Calculated properties

regular Si-O bond near the interface of SiO2 on Si0.75Ge0.25(001) strained to Si, 0.8 Å into the amorphous SiO2 from interface 1, total charge 0, reaction: Si-O + H2 → Si-H + H-O | RPBE (remark: one path at one site in one model; not checked against measurements) | energy barrier from the initial state to the transition state 3.03 eV | reverse barrier 0.63 eV | reaction energy, ΔE 2.40 eV
SiO2 on Si(001) (model 2), Si dangling bond (backed by three Si, a model of the Pb1 centre) near the interface, 1.1 Å into the Si from interface 2, total charge +1, reaction: Si-H + H on an anion → bare Si + H2 | HISS (remark: one path at one site in one model; the H2 is bound to the site; the same calculation in HSE06 missed its lab check) | energy barrier from the initial state to the transition state 0.72 eV | reverse barrier 0.42 eV | reaction energy, ΔE 0.30 eV
Si dangling bond (three Si back bonds) near the interface of HfO2/SiO2/Si(001), 0.6 Å into the Si from interface 4, the lower (001) face of Si against SiO2, total charge 0, reaction: Si• + HF → Si-F + H | r²SCAN+rVV10 (remark: one path at one site in one model; the released atom ends up bonded, not free; the reactants have a lower arrangement; not checked against measurements) | energy barrier from the initial state to the transition state 1.33 eV | reaction energy, ΔE -0.03 eV
a C dangling bond (backed by three Si) near the interface of SiO2 on the polar faces of 4H-SiC, 0.8 Å into the 4H-SiC from interface 2, the C face, (000-1), of 4H-SiC against SiO2, total charge 0, reaction: C• + H2 → C-H + H | RPBE (remark: one path at one site in one model; the same calculation in HSE06 missed its lab check) | energy barrier from the initial state to the transition state 0.79 eV | reverse barrier 0.46 eV | reaction energy, ΔE 0.33 eV
an N dangling bond (backed by two Ga and one Al) near the interface of Si3N4 on the polar faces of Al0.25Ga0.75N, 0.8 Å into the Al0.25Ga0.75N from interface 2, the N face, (000-1), of Al0.25Ga0.75N against Si3N4, total charge 0, reaction: N• + H2 → N-H + H | HISS (remark: one path at one site in one model; the released atom ends up bonded, not free; more than one step, with one saddle converged; not checked against measurements) | energy barrier from the initial state to the transition state 0.42 eV | reverse barrier 0.89 eV
regular Al-O bond near the interface of Al2O3 on Al0.25Ga0.75N(0001), 1.6 Å into the amorphous Al2O3 from interface 1, the Ga face, (0001), of Al0.25Ga0.75N against Al2O3, total charge 0, reaction: Al-O + H2 → Al-H + H-O | DFT (r2SCAN) (remark: one path at one site in one model; not checked against measurements) | energy barrier from the initial state to the transition state 0.37 eV
dangling bond of Ge3≡Ge• type near the Ge(001)/Al2O3 interface, 0.6 Å into the Ge from interface 2, the lower (001) face of Ge against Al2O3, total charge 0, reaction: Ge• + H2O → Ge-OH + H | LC-ωPBE (remark: one path at one site in one model; the bonds that change differ from those named; the released atom ends up bonded, not free; not checked against measurements) | energy barrier from the initial state to the transition state 0.20 eV
trivalent silicon defect (neighbors: 2 Ge + 1 Si) near the interface of Si-lattice-matched strained Si0.75Ge0.25(001) with a HfO2-on-SiO2 dielectric, 0.6 Å into the Si0.75Ge0.25 from interface 4, the lower (001) face of Si0.75Ge0.25 against SiO2, total charge 0, reaction: Si• + NH3 → Si-NH2 + H | HISS (remark: one path at one site in one model; the bonds that change differ from those named; the released atom ends up bonded, not free; not checked against measurements) | energy barrier from the initial state to the transition state 1.47 eV | reverse barrier 0.57 eV | reaction energy, ΔE 0.90 eV
near-interface oxygen vacancy in a-Al2O3/a-InGa3Zn2O8, 1.7 Å into the amorphous InGa3Zn2O8 from interface 2, total charge +1, reaction: H in the O vacancy → the vacancy + H on a nearby anion | HISS (remark: one path at one site in one model; an end point may not be fully relaxed; not checked against measurements) | energy barrier from the initial state to the transition state 1.93 eV
dangling bond of Si3≡Si• type near the Si(001)/Si2N2O interface, 1.0 Å into the Si from interface 2, total charge 0, reaction: Si• + H2 → Si-H + H | r²SCAN+rVV10 (remark: one path at one site in one model; the released atom ends up bonded, not free; an end point may not be fully relaxed; the same calculation in HSE06 missed its lab check) | energy barrier from the initial state to the transition state 0.79 eV
O vacancy in the interfacial region between an amorphous Al2O3 film and the ZnO(11-20) substrate, 5.3 Å into the amorphous Al2O3 from interface 1, total charge +1, reaction: H in the O vacancy → the vacancy + H on a nearby anion | hybrid DFT (HSE06) (remark: one path at one site in one model; not checked against measurements) | energy barrier from the initial state to the transition state 2.98 eV
near-interface oxygen vacancy in a-HfO2/a-In3GaZn2O8, 2.8 Å into the amorphous In3GaZn2O8 from interface 2, total charge +2, reaction: H in the O vacancy + H on a nearby anion → the vacancy + H2 | hybrid DFT (HSE06) (remark: one path at one site in one model; the reactants have a lower arrangement; not checked against measurements) | energy barrier from the initial state to the transition state 0.65 eV | reaction energy, ΔE 0.57 eV
regular Ge-Ge bond site in the near-interface region of Ge(001) with a nitrided GeO2 dielectric, 1.1 Å into the Ge from interface 2, total charge 0, reaction: Ge-Ge + H2 → Ge-H + H-Ge | DFT (r2SCAN) (remark: one path at one site in one model; not checked against measurements) | energy barrier from the initial state to the transition state 2.56 eV | reverse barrier 1.75 eV | reaction energy, ΔE 0.81 eV
a regular In-O bond near the interface of amorphous Al2O3 on amorphous InGaZnO4, 3.3 Å into the amorphous InGaZnO4 from interface 2, total charge 0, reaction: In-O + NH3 → In-NH2 + H-O | HISS (remark: one path at one site in one model; not checked against measurements) | energy barrier from the initial state to the transition state 0.99 eV | reverse barrier 0.51 eV | reaction energy, ΔE 0.49 eV
regular O atom near the interface of amorphous Al2O3 on β-Ga2O3(-201), 3.1 Å into the amorphous Al2O3 from interface 1, total charge +1, reaction: O-H → H on another O, sought towards the channel's middle | DFT (r2SCAN) (remark: one path at one site in one model; not checked against measurements) | energy barrier from the initial state to the transition state 0.21 eV | reverse barrier 0.30 eV | reaction energy, ΔE -0.09 eV
host-network oxygen near the interface of a-In2O3 covered by a-HfO2, 1.3 Å into the amorphous In2O3 from interface 1, total charge +1, reaction: O-H → H on another O, sought towards the channel's middle | hybrid DFT (HSE06) (remark: one path at one site in one model; not checked against measurements) | energy barrier from the initial state to the transition state 0.11 eV | reverse barrier 0.54 eV | reaction energy, ΔE -0.43 eV
O vacancy near the amorphous-Al2O3/bixbyite-In2O3(001) interface, 0.0 Å into the amorphous Al2O3 from interface 2, total charge 0, reaction: the O vacancy + H2 → 2 H on its cations | HISS (remark: one path at one site in one model; not checked against measurements) | energy barrier from the initial state to the transition state 0.41 eV | reverse barrier 0.83 eV | reaction energy, ΔE -0.42 eV
Si dangling bond back-bonded to two N and one O near the Si4O5N2/Si(001) interface, 4.1 Å into the amorphous Si4O5N2 from interface 1, total charge 0, reaction: Si-H + HF → Si-F + H2 | HISS (remark: one path at one site in one model; an end point may not be fully relaxed; more than one step, with one saddle converged; not checked against measurements) | energy barrier from the initial state to the transition state 1.19 eV
near-interface oxygen vacancy in a-La2O3/a-SiO2, 1.8 Å into the amorphous La2O3 from interface 1, total charge 0, reaction: the O vacancy + H2 → 2 H on its cations | RPBE (remark: one path at one site in one model; a lower spin state wasn't relaxed; not checked against measurements) | energy barrier from the initial state to the transition state 0.26 eV
non-defect O atom near the interface of a-InGaZnO4 with an a-SiO2 overlayer (interface model 2), 4.4 Å into the amorphous InGaZnO4 from interface 2, total charge +1, reaction: O-H → H on another O, sought towards the channel's middle | DFT (r2SCAN) (remark: one path at one site in one model; not checked against measurements) | energy barrier from the initial state to the transition state 0.93 eV
V_O near the interface of m-HfO2 (001) over amorphous SiO2, 0.8 Å into the monoclinic HfO2 from interface 2, total charge +1, reaction: H in the O vacancy → the vacancy + H on a nearby anion | HISS (remark: one path at one site in one model; not checked against measurements) | energy barrier from the initial state to the transition state 2.55 eV | reverse barrier 0.54 eV | reaction energy, ΔE 2.01 eV
O vacancy near where Al2O3 meets the cation-terminated (001) face of In0.5Ga0.5As, 1.0 Å into the amorphous Al2O3 from interface 1, the upper cation-terminated (001) face of In0.5Ga0.5As against Al2O3, total charge +1, reaction: H in the O vacancy → the vacancy + H on a nearby anion | DFT (r2SCAN) (remark: one path at one site in one model; not checked against measurements) | energy barrier from the initial state to the transition state 2.48 eV | reverse barrier 0.81 eV | reaction energy, ΔE 1.67 eV
host-network oxygen near the interface of a-InGaZn4O7 covered by a-Al2O3, 1.9 Å into the amorphous Al2O3 from interface 1, total charge +1, reaction: O-H → H on another O, sought towards the channel's middle | HISS (remark: one path at one site in one model; not checked against measurements) | energy barrier from the initial state to the transition state 1.77 eV
an N dangling bond (backed by three Ga) near the interface of SiO2 on the polar faces of GaN, 0.9 Å into the GaN from interface 2, the N face, (000-1), of GaN against SiO2, total charge 0, reaction: N• + H2 → N-H + H | LC-ωPBE (remark: one path at one site in one model; a higher saddle may be missing; not checked against measurements) | energy barrier from the initial state to the transition state 1.11 eV | reverse barrier 1.67 eV
a Si dangling bond (backed by two Si and one O) near the interface of Al2O3 on Si(001), 0.6 Å into the Si from interface 1, the upper (001) face of Si against Al2O3, total charge 0, reaction: Si-H → H in one of that atom's back bonds | RPBE (remark: one path at one site in one model; the same calculation in HSE06 missed its lab check) | energy barrier from the initial state to the transition state 1.87 eV | reverse barrier 0.03 eV | reaction energy, ΔE 1.84 eV
near-interface oxygen vacancy in a-Al2O3/a-SiO2, 2.1 Å into the amorphous Al2O3 from interface 1, total charge +1, reaction: H in the O vacancy → the vacancy + H on a nearby anion | DFT (r2SCAN) (remark: one path at one site in one model; not checked against measurements) | energy barrier from the initial state to the transition state 3.00 eV
host-network oxygen near the interface of a-InGaZn4O7 covered by a-HfO2, 0.1 Å into the amorphous InGaZn4O7 from interface 2, total charge +1, reaction: O-H → H on another O, sought towards the channel's middle | HISS (remark: one path at one site in one model; not checked against measurements) | energy barrier from the initial state to the transition state 0.44 eV | reverse barrier 0.55 eV | reaction energy, ΔE -0.11 eV
an O vacancy near the interface of amorphous HfO2 on amorphous InGa3Zn2O8, 0.1 Å into the amorphous HfO2 from interface 2, total charge +1, reaction: H in the O vacancy → the vacancy + H on a nearby anion | hybrid DFT (HSE06) (remark: one path at one site in one model; not checked against measurements) | energy barrier from the initial state to the transition state 1.41 eV
V_N near the Al2O3/GaN(0001) interface, 1.5 Å into the GaN from interface 1, the Ga face, (0001), of GaN against Al2O3, total charge +1, reaction: the N vacancy + H2 → 2 H on its cations | DFT (r2SCAN) (remark: one path at one site in one model; not checked against measurements) | energy barrier from the initial state to the transition state 0.81 eV | reverse barrier 1.79 eV | reaction energy, ΔE -0.98 eV